## ordered Ta<sub>1.5</sub>Nb<sub>0.5</sub>Ru [P1, triclinic]
HISS results
remark: doubtful: the cells may differ in a second way, such as a distortion that only some of them made, so their differences needn't come from the stated change
N(E) within ~0.4 eV of E<sub>F</sub>: 0.491 states/eV per atom

## half-Heusler GeIrNb
WC results
remark: doubtful
reciprocal of the direction-averaged inverse hole effective mass: 0.615 m0

## Se<sub>4</sub>Te<sub>3</sub> [C2/m, monoclinic], pressurized to 4.5 GPa
HSE06+D3(BJ) results
N(E) within ~0.2 eV of E<sub>F</sub>: 0.098 states/eV per atom

## ordered Mg<sub>0.2</sub>Hg<sub>0.4</sub>Zn<sub>0.4</sub>Te [R3m, rhombohedral], R3m configuration, 29% heteroatomic pairs
r2SCAN results
crystallographic density D<sub>x</sub>: 6.132 g cm⁻³
average nearest-neighbour interatomic distance: 2.725 Å
cell parameter a: 4.502 Å
length of lattice vector c: 110.5 Å

## trilithium arsenate [P-43n, cubic], under biaxial strain of -3% in the (001) plane
r2SCAN results
conduction-band effective mass: 0.61 m0

## C<sub>6</sub>H<sub>14</sub>P<sub>4</sub>O<sub>4</sub>Te<sub>2</sub> [P-1, triclinic], (001) biaxial strain, ε<sub>∥</sub> = +2.4%, ε<sub>⊥</sub> = 0
DD-r2SCANH results
theoretical E<sub>g</sub>^dir: 1.928 eV

## ordered Cs<sub>0.5</sub>Rb<sub>0.5</sub>Cu<sub>2</sub>Cl<sub>2</sub>I [Pm, monoclinic]
r2SCAN results
volume: 28 Å³/atom

## CsOsF6 [R-3m]
HSE06 results
volume: 20 Å³/atom